First-principles data

an extra Sn atom in amorphous TiN, relaxed from the largest voids, mean over sites by PBEsol on r²SCAN geometries (remark: the same calculation in r2SCAN missed its lab check; a learned potential made the glass; the glass settled further at some sites; an estimate, as the glass settled further at some sites; single hops understate the barrier to diffusion) -> solution energy at the transition state of the lowest-barrier hop (bulk Sn reference) 4.10 eV
excess Pd atom in non-crystalline Ru$_{70}$Ta$_{30}$, largest-void insertion with ionic relaxation, mean of the per-site values by RPBE on r²SCAN geometries (remark: not checked against measurements; a learned potential made the glass; some hops end in hardly any well) -> solution energy at the transition state of the lowest-barrier hop (bulk Pd reference) 1.89 eV
excess B atom in non-crystalline TiN, largest-void insertion with ionic relaxation, mean of the per-site values by PBEsol on r²SCAN geometries (remark: the same calculation in r2SCAN missed its lab check; a learned potential made the glass; some hops don't start from their lowest state; an estimate, as the glass settled further at some sites; single hops understate the barrier to diffusion) -> solution energy at the transition state of the lowest-barrier hop (bulk B reference) 1.38 eV
an extra Ge atom in amorphous Ta40W35Si25, relaxed from the largest voids, mean over sites by DFT-r2SCAN (remark: this method missed its lab check; a learned potential made the glass; an estimate, as the glass settled further at some sites; the glass settled further at some sites; single hops understate the barrier to diffusion) -> solution energy at the transition state of the lowest-barrier hop (bulk Ge reference) 2.23 eV